Calculated properties

[r2SCAN+rVV10] LiAuI2 (C2/c): volumetric mass density = 6.04 g/cm3, energy above the lowest-energy combination of other phases = 81 meV atom⁻¹, cohesion energy = 2.71 eV per atom